Simulation summary

Compound	Symmetry	System	Functional	Remark	Result
MgO in the rock-salt structure with Cd occupying 2 of the 16 Mg sites in the cell	-	one quasi-random cell, stress-free, space group Fmmm	r²SCAN+rVV10	not checked against measurements	effective coordination number of Mg 5.9; largest displacement of Mg from its ideal site 0.05 Å; largest displacement of O from its ideal site 0.17 Å
rearranged form of amorphous Si$_3$N$_4$ with F and NH, after replacing 2.6 N per nm² by 3 F each	-	reaction N(surface) + 3 HF(g) → 3 F(surface) + NH3(g), 1.16 nm² supercell	rev-vdW-DF2//r²SCAN+rVV10	not checked against measurements; a rebuilt layer, which a real surface needn't reach; its edge-sharing tetrahedra may be unusually reactive; one patch of a glass that a learned potential made	mean reaction energy (from 1.7 per nm² up to this coverage) -2.66 eV
bare ZrN(100)	-	ordered monolayer of the thiol C4H10S (R-SH → RS* + ½ H2, R = butyl), 3.82 molecules per nm², 2 per cell	optB88-vdW on rev-vdW-DF2 geometries	this kind of calculation missed its lab check; such changes were mostly too negative; noisy by about 0.05 eV	change in work function on coating 0.84 eV
rearranged form of amorphous HfO2 with F, then modified (added HF: 6.7 per nm²)	-	recoil ejection of HfF5 from the surface, HfF$_5$ kicked as a unit along the outward surface normal, shared ligands included, bound by 2 Hf-F and 3 F-Hf bonds, Hf 1.62 Å below the topmost atom, 1.19 nm² supercell, T = 0 K	r²SCAN+rVV10 on r²SCAN geometries	not checked against measurements; a learned potential made the glass	frozen-atom removal energy (to take neutral HfF5 far away with every atom frozen) 13.19 eV
wurtzite-structure GaN containing 8.33 at.% beryllium and 8.33 at.% hafnium relative to total cations	-	fully relaxed Ga$_{40}$Be$_4$Hf$_4$N$_{48}$ supercell, one special quasi-random structure	r²SCAN+rVV10	not checked against measurements	static permittivity perpendicular to c (at fixed strain) 10.16; static permittivity along c (at fixed strain) 11.90
cubic Y2O3	Ia-3	Si on Y's site next to a vacancy of O, charge +3, on the Y site with 6 O at 2.25 to 2.33 Å	r²SCAN	such values missed their lab check	initial-state O 1s binding-energy shift from the perfect crystal (mean over 2 atoms 3.7 Å from the defect's centre) 0.79 eV; initial-state O 1s binding-energy shift from the perfect crystal (one atom 4.0 Å from the defect's centre) 1.09 eV; initial-state O 1s binding-energy shift from the perfect crystal (one atom 4.3 Å from the defect's centre) 0.76 eV; initial-state O 1s binding-energy shift from the perfect crystal (one atom 4.5 Å from the defect's centre) 0.86 eV
Al$_2$Pt	Fm-3m, No. 225	Ta impurity, chemical-potential range limited by precipitation of the pure elements or by vacancies forming spontaneously, without other compounds as competing phases	RPBE on r²SCAN geometries	the same calculation in r2SCAN missed its lab check	equilibrium activation energy of diffusion by Al vacancies, from its most stable site (Pt-rich) 2.01 eV; equilibrium activation energy of diffusion by Al vacancies, from its most stable site (Al-rich) 3.33 eV
antipolar orthorhombic Pbca HfO$_2$ with an yttrium cation fraction of 12.5% and a compensating oxygen-vacancy concentration of 3.12% of O sites	-	0% biaxial strain relative to the polar phase's (001) plane, lowest-energy orientation for this phase, one Hf$_{28}$Y$_4$O$_{62}$ SQS cell	HSE06 on r²SCAN+rVV10 geometries	not checked against measurements	highest filled level relative to the polar Pca21 film's (aligned at the anions) -0.07 eV; lowest empty level relative to the polar Pca21 film's (aligned at the anions) -0.03 eV
rutile SnO2	P42/mnm	Rh on Sn's site, net spin 2 μB at charge +1 and 1 μB at charge 0	HSE06	such barriers missed their lab check, and real ones can be far lower	classical capture barrier from the configuration-coordinate curves (electron capture at charge +1) 0.62 eV; Marcus capture barrier (electron capture at charge +1) 0.65 eV; classical capture barrier from the configuration-coordinate curves (hole capture at charge 0) 0.04 eV; Marcus capture barrier (hole capture at charge 0) 0.03 eV
reactant complex of the gas-phase reaction HfCp2Cl2 + Si(NH2)4 → Hf(NH2)CpCl2 + Si(NH2)3(cyclo[CHCHCHCHCH])	-	singlet; second reactant: a molecular model of an amino group; surface modeled: silicon nitride	ωB97X-D3(BJ)	-	entropy at 298 K and 1 bar relative to the separated reactants -183.1 J/(mol K); total Hirshfeld charge on the first reactant's atoms -0.12 e
bare Rh(111)	-	band of the up-and-down vibration of H bonded to three Rh (one mode per cell) at the reacting site before the step NMe2* + H* → HNMe2 (earlier: HNMe2 dissociates at a bond to H), 1.0 nm² cell	PBEsol	not checked against measurements	infrared intensity (per cell, field normal to the surface) 0.0 km/mol
hexagonal GaN	-	Ca$_{Ga}$–Ca$_{Ga}$ center, charge -1, spin 1/2, about Cs symmetry, nucleus: Ga with 4 N at 1.93 to 1.95 Å, 4.66 Å from the atom with the most spin, mean of 2 alike	HSE06	-	quadrupole coupling eQVzz/h of ⁶⁹Ga -4.02 MHz; field-gradient asymmetry η 0.54; net spin on the atom (in its Voronoi cell) 0.002 electrons; net p spin on the atom (in its PAW sphere) 0.003 electrons; net d spin on the atom (in its PAW sphere) 0.001 electrons
ordered Hf$_{0.5}$Zr$_{0.5}$O$_2$	Pc, No. 7	W$_{Hf}$–H$_{i}$ center, polar orthorhombic phase, Hf and Zr in alternate (001) planes, charge +1, spin 1, about C1 symmetry, nucleus: O with 1 W at 2.07 Å, 2 Zr at 2.14 to 2.26 Å and 1 Hf at 2.24 Å, 2.07 Å from the atom with the most spin	PBEsol on HSE06 geometries	-	isotropic ¹⁷O hyperfine coupling a 0.91 MHz; axial ¹⁷O hyperfine coupling b (A∥ = a + 2b) 2.70 MHz; quadrupole coupling eQVzz/h of ¹⁷O -2.43 MHz; net spin on the atom (in its Voronoi cell) 0.073 electrons
α-Al$_2$O$_3$	R-3c, No. 167	Ca$_{Al}$ center, charge +1, spin 1, about C1 symmetry, nucleus: O with 4 Al at 1.87 to 2.16 Å and 1 O at 2.14 Å, with the most spin, mean of 2 alike	HSE06	-	principal ¹⁷O hyperfine value (smallest in size) 8.93 MHz; principal ¹⁷O hyperfine value (middle in size) 9.05 MHz; principal ¹⁷O hyperfine value (largest in size) -106 MHz; core-polarization part of the isotropic ¹⁷O hyperfine coupling 32.3 MHz
indium zinc oxide (amorphous, 2 In per 1 Zn)	-	O atom (bonded to 3 In and 1 Zn; 2.69 Å from the defect) at interstitial H (charge +1; as a hydroxyl; nearest metals In at 2.6 Å, In at 2.6 Å, In at 2.7 Å, Zn at 2.8 Å and Zn at 2.9 Å)	r²SCAN	such values missed their lab check; a learned potential made the glass	quadrupole coupling C_Q of ¹⁷O 2.75 MHz; field-gradient asymmetry η 0.33
Ir(Me-amd)(CO)2 adsorbed on Ir(111) precovered with 7.4 O per nm²	-	1.61 nm² cell, Me-amd: N,N'-dimethylacetamidinate	rev-vdW-DF2	-	shortest bond from adsorbate Ir to surface Ir 2.78 Å; shortest bond from adsorbate N to surface Ir 2.12 Å; shortest bond from adsorbate C to surface Ir 2.17 Å; Ir-N bond length within the adsorbate 2.09 Å; longest C-N bond length within the adsorbate 1.50 Å; C-C bond length within the adsorbate 1.51 Å